{"compound": "BeGeN₂", "space_group": "P4₁2₁2, No. 92", "method": "r2SCAN", "K0 [GPa]": 196}
{"compound": "TlCu3In6GeSe13", "space_group": "R3", "method": "r2SCAN+rVV10", "K0 [GPa]": 35}
{"compound": "V3W", "space_group": "Fm-3m", "method": "r2SCAN", "K0 [GPa]": 192}
{"compound": "Cs2NdIO6", "space_group": "Fm-3m", "method": "r2SCAN+rVV10", "K0 [GPa]": 117}
{"compound": "Zr₄B₄BiS", "space_group": "P6̄m2, No. 187", "method": "PBEsol", "K0 [GPa]": 170}
{"compound": "TaWN₂", "space_group": "P6₃/mmc, No. 194", "method": "r2SCAN", "K0 [GPa]": 380}
{"compound": "Be₂Zn₇As₆", "space_group": "P1̄, No. 2", "method": "r2SCAN", "K0 [GPa]": 69}
{"compound": "Mg₃Hf₂TiPt₆", "space_group": "I4/mmm, No. 139", "method": "r2SCAN", "K0 [GPa]": 171}
{"compound": "Ga7N6", "space_group": "P3m1", "method": "r2SCAN", "K0 [GPa]": 171}
{"compound": "Pa2GeSi5", "space_group": "P4/mmm", "method": "r2SCAN", "K0 [GPa]": 122}
{"compound": "TiPdPb", "space_group": "I-4c2", "method": "r2SCAN", "K0 [GPa]": 107}
{"compound": "Sc₂IrO₆", "space_group": "P4₂/mnm, No. 136", "method": "r2SCAN", "K0 [GPa]": 195}
{"compound": "K₅CuO₄", "space_group": "P1̄, No. 2", "method": "r2SCAN+U", "K0 [GPa]": 26}
{"compound": "BaSrAgInP₂H₂", "space_group": "Pmna, No. 53", "method": "r2SCAN", "K0 [GPa]": 44}
{"compound": "Cs₂HgSnTe₄", "space_group": "C2/c, No. 15", "method": "r2SCAN+rVV10", "K0 [GPa]": 16}
{"compound": "Tm8CAs6", "space_group": "Fm-3m", "method": "r2SCAN", "K0 [GPa]": 83}